DFT results

I5 Si1 Y4 [C2/m, monoclinic]
functional: r²SCAN+rVV10
unscreened Drude plasma energy: 1.91 eV
minimum unscreened ħω_p over polarizations: 0.76 eV
energy of the lowest-lying plasmon: 1.41 eV
width Δ(ħω) of the transparency band above the plasmon: 0.00 eV
solar absorptivity of the opaque material: 69 %
daylight transmission at 10 nm thickness: 55 %

Au4 Bi1 Ga3 Sr2 [P-4m2, tetragonal]
functional: r2SCAN
unscreened Drude plasma energy: 4.87 eV
minimum unscreened ħω_p over polarizations: 3.46 eV
energy of the lowest-lying plasmon: 12.02 eV
−ε′/ε″ (633 nm): 0.51
solar absorptivity of the opaque material: 33 %
daylight transmission at 10 nm thickness: 32 %

Ba3 Bi2 Sb4 [C2/m, monoclinic]
functional: r²SCAN+rVV10
unscreened Drude plasma energy: 2.55 eV
minimum unscreened ħω_p over polarizations: 1.15 eV
energy of the lowest-lying plasmon: 10.89 eV
solar absorptivity of the opaque material: 52 %
daylight transmission at 10 nm thickness: 31 %
hyperbolic bandwidth: 0.00 eV

LaRuSi3 [I4mm]
functional: r2SCAN
unscreened Drude plasma energy: 4.28 eV
minimum unscreened ħω_p over polarizations: 3.84 eV
energy of the lowest-lying plasmon: 15.73 eV
−ε′/ε″ (633 nm): 0.08
solar absorptivity of the opaque material: 43 %
daylight transmission at 10 nm thickness: 22 %

Hf2Au6Ga [C2/m]
functional: r2SCAN
unscreened Drude plasma energy: 3.97 eV
minimum unscreened ħω_p over polarizations: 3.12 eV
energy of the lowest-lying plasmon: 11.96 eV
solar absorptivity of the opaque material: 44 %
daylight transmission at 10 nm thickness: 23 %
hyperbolic bandwidth: 0.00 eV

Cu4 Ga1 Sn1 [Cmcm, orthorhombic]
functional: r2SCAN
unscreened Drude plasma energy: 6.58 eV
minimum unscreened ħω_p over polarizations: 5.44 eV
energy of the lowest-lying plasmon: 14.56 eV
−ε′/ε″ (633 nm): 0.96
solar absorptivity of the opaque material: 24 %
daylight transmission at 10 nm thickness: 23 %

ZrMoCr4 [F-43m]
functional: r2SCAN
unscreened Drude plasma energy: 2.88 eV
energy of the lowest-lying plasmon: 10.49 eV
solar absorptivity of the opaque material: 37 %
daylight transmission at 10 nm thickness: 10 %
absorptive part ε_2 of the interband dielectric function averaged from 800 to 2500 nm: 47

Cu1 La4 N1 [Pmmn, orthorhombic]
functional: r2SCAN
unscreened Drude plasma energy: 2.58 eV
minimum unscreened ħω_p over polarizations: 2.25 eV
energy of the lowest-lying plasmon: 10.47 eV
−ε′/ε″ (633 nm): 0.24
solar absorptivity of the opaque material: 43 %
daylight transmission at 10 nm thickness: 35 %

Ba2 Ir1 O6 Th1 [Fm-3m, cubic]
functional: r2SCAN
unscreened Drude plasma energy: 1.86 eV
energy of the lowest-lying plasmon: 0.85 eV
width Δ(ħω) of the transparency band above the plasmon: 1.89 eV
solar absorptivity of the opaque material: 83 %
daylight transmission at 10 nm thickness: 91 %
absorptive part ε_2 of the interband dielectric function averaged from 800 to 2500 nm: 0.02

Ni2 Sc3 Zn9 [Immm, orthorhombic]
functional: r2SCAN
unscreened Drude plasma energy: 4.14 eV
minimum unscreened ħω_p over polarizations: 3.90 eV
energy of the lowest-lying plasmon: 13.34 eV
−ε′/ε″ (633 nm): 0.51
solar absorptivity of the opaque material: 35 %
daylight transmission at 10 nm thickness: 31 %

Ga4 La3 Y1 [P4/mmm, tetragonal]
functional: r2SCAN
unscreened Drude plasma energy: 3.39 eV
minimum unscreened ħω_p over polarizations: 2.64 eV
energy of the lowest-lying plasmon: 12.71 eV
−ε′/ε″ (633 nm): 0.24
solar absorptivity of the opaque material: 38 %
daylight transmission at 10 nm thickness: 18 %

Ag4 Zn1 [Immm, orthorhombic]
functional: r2SCAN
unscreened Drude plasma energy: 9.03 eV
minimum unscreened ħω_p over polarizations: 8.70 eV
−ε′/ε″ (633 nm): 4.6
solar absorptivity of the opaque material: 12 %
daylight transmission at 10 nm thickness: 46 %
hyperbolic bandwidth: 0.00 eV

Ca7 Mg3 [C2/m, monoclinic]
functional: r2SCAN
unscreened Drude plasma energy: 3.31 eV
minimum unscreened ħω_p over polarizations: 2.97 eV
energy of the lowest-lying plasmon: 9.12 eV
−ε′/ε″ (633 nm): 1.8
solar absorptivity of the opaque material: 25 %
daylight transmission at 10 nm thickness: 58 %

La1 Ni2 Y1 [Amm2, orthorhombic]
functional: r2SCAN
unscreened Drude plasma energy: 4.02 eV
minimum unscreened ħω_p over polarizations: 3.18 eV
energy of the lowest-lying plasmon: 12.12 eV
solar absorptivity of the opaque material: 41 %
daylight transmission at 10 nm thickness: 23 %
hyperbolic bandwidth: 0.00 eV

S4 Zr3 [Cmmm, orthorhombic]
functional: r2SCAN
unscreened Drude plasma energy: 5.10 eV
minimum unscreened ħω_p over polarizations: 4.58 eV
energy of the lowest-lying plasmon: 20.30 eV
−ε′/ε″ (633 nm): 1.4
solar absorptivity of the opaque material: 37 %
daylight transmission at 10 nm thickness: 65 %

La6ZnIn5 [Cmmm]
functional: r2SCAN
unscreened Drude plasma energy: 2.81 eV
minimum unscreened ħω_p over polarizations: 2.69 eV
energy of the lowest-lying plasmon: 11.49 eV
−ε′/ε″ (633 nm): 0.07
solar absorptivity of the opaque material: 40 %
daylight transmission at 10 nm thickness: 20 %

Y3Ag4Zn2 [C2/m]
functional: r2SCAN
unscreened Drude plasma energy: 4.05 eV
minimum unscreened ħω_p over polarizations: 3.39 eV
energy of the lowest-lying plasmon: 11.85 eV
−ε′/ε″ (633 nm): 1.1
solar absorptivity of the opaque material: 30 %
daylight transmission at 10 nm thickness: 42 %

Ta1 W1 [Fd-3m, cubic]
functional: r2SCAN
unscreened Drude plasma energy: 7.86 eV
−ε′/ε″ (633 nm): 0.03
solar absorptivity of the opaque material: 36 %
daylight transmission at 10 nm thickness: 21 %
absorptive part ε_2 of the interband dielectric function averaged from 800 to 2500 nm: 20

As1 Sr2 Zn1 [Amm2, orthorhombic]
functional: r²SCAN+rVV10
unscreened Drude plasma energy: 2.34 eV
minimum unscreened ħω_p over polarizations: 0.98 eV
energy of the lowest-lying plasmon: 11.82 eV
solar absorptivity of the opaque material: 62 %
daylight transmission at 10 nm thickness: 33 %
hyperbolic bandwidth: 0.89 eV

Cu1 Pt2 Sr4 [R-3m, rhombohedral]
functional: r2SCAN
unscreened Drude plasma energy: 2.99 eV
energy of the lowest-lying plasmon: 9.95 eV
solar absorptivity of the opaque material: 47 %
daylight transmission at 10 nm thickness: 35 %
hyperbolic bandwidth: 0.00 eV
absorptive part ε_2 of the interband dielectric function averaged from 800 to 2500 nm: 28

Cu3 Ni4 O12 Zn1 [Im-3, cubic]
functional: r²SCAN+U
unscreened Drude plasma energy: 2.60 eV
energy of the lowest-lying plasmon: 7.28 eV
solar absorptivity of the opaque material: 60 %
daylight transmission at 10 nm thickness: 52 %
absorptive part ε_2 of the interband dielectric function averaged from 800 to 2500 nm: 16

Cd1 Li4 Pd1 [Cmcm, orthorhombic]
functional: r2SCAN
unscreened Drude plasma energy: 5.72 eV
minimum unscreened ħω_p over polarizations: 5.00 eV
energy of the lowest-lying plasmon: 6.64 eV
−ε′/ε″ (633 nm): 2.3
solar absorptivity of the opaque material: 21 %
daylight transmission at 10 nm thickness: 51 %

Mo5 Nb6 W1 [Immm, orthorhombic]
functional: r2SCAN
unscreened Drude plasma energy: 7.94 eV
minimum unscreened ħω_p over polarizations: 7.66 eV
energy of the lowest-lying plasmon: 10.71 eV
−ε′/ε″ (633 nm): 0.18
solar absorptivity of the opaque material: 32 %
daylight transmission at 10 nm thickness: 21 %

In5 Ir1 Rh4 [P4/mmm, tetragonal]
functional: r2SCAN
unscreened Drude plasma energy: 5.10 eV
minimum unscreened ħω_p over polarizations: 4.65 eV
energy of the lowest-lying plasmon: 11.93 eV
solar absorptivity of the opaque material: 45 %
daylight transmission at 10 nm thickness: 31 %
hyperbolic bandwidth: 0.00 eV

Cu1 Mg4 Rh1 [I422, tetragonal]
functional: r2SCAN
unscreened Drude plasma energy: 3.34 eV
minimum unscreened ħω_p over polarizations: 2.79 eV
energy of the lowest-lying plasmon: 9.94 eV
−ε′/ε″ (633 nm): 0.55
solar absorptivity of the opaque material: 30 %
daylight transmission at 10 nm thickness: 26 %

Cu2RhSe2S [C2/m]
functional: r2SCAN
unscreened Drude plasma energy: 2.01 eV
minimum unscreened ħω_p over polarizations: 1.06 eV
energy of the lowest-lying plasmon: 19.57 eV
solar absorptivity of the opaque material: 53 %
daylight transmission at 10 nm thickness: 33 %
hyperbolic bandwidth: 0.00 eV

Ga2 Zr1 [Cmmm, orthorhombic]
functional: r2SCAN
unscreened Drude plasma energy: 4.20 eV
minimum unscreened ħω_p over polarizations: 3.51 eV
energy of the lowest-lying plasmon: 15.56 eV
solar absorptivity of the opaque material: 43 %
daylight transmission at 10 nm thickness: 19 %
hyperbolic bandwidth: 0.00 eV

As3 La2 Nb1 Rh4 [P-4m2, tetragonal]
functional: r2SCAN
unscreened Drude plasma energy: 1.70 eV
minimum unscreened ħω_p over polarizations: 1.55 eV
energy of the lowest-lying plasmon: 14.98 eV
solar absorptivity of the opaque material: 51 %
daylight transmission at 10 nm thickness: 24 %
hyperbolic bandwidth: 0.00 eV

Ruddlesden-Popper Sr3Co2O7
functional: r²SCAN+U
unscreened Drude plasma energy: 2.33 eV
minimum unscreened ħω_p over polarizations: 0.56 eV
energy of the lowest-lying plasmon: 3.34 eV
width Δ(ħω) of the transparency band above the plasmon: 0.00 eV
−ε′/ε″ (633 nm): 0.15
solar absorptivity of the opaque material: 62 %

Ag1 Ga12 Zn6 [R-3, rhombohedral]
functional: r2SCAN
unscreened Drude plasma energy: 5.57 eV
minimum unscreened ħω_p over polarizations: 5.45 eV
energy of the lowest-lying plasmon: 13.43 eV
−ε′/ε″ (633 nm): 1.1
solar absorptivity of the opaque material: 18 %
daylight transmission at 10 nm thickness: 11 %

La4 P3 [R-3m, rhombohedral]
functional: r²SCAN+rVV10
unscreened Drude plasma energy: 1.72 eV
minimum unscreened ħω_p over polarizations: 1.28 eV
energy of the lowest-lying plasmon: 11.09 eV
solar absorptivity of the opaque material: 64 %
daylight transmission at 10 nm thickness: 51 %
hyperbolic bandwidth: 0.00 eV

S2 Sc1 Zr1 [R3m, rhombohedral]
functional: r2SCAN
unscreened Drude plasma energy: 3.55 eV
minimum unscreened ħω_p over polarizations: 3.18 eV
energy of the lowest-lying plasmon: 20.00 eV
−ε′/ε″ (633 nm): 0.56
solar absorptivity of the opaque material: 44 %
daylight transmission at 10 nm thickness: 39 %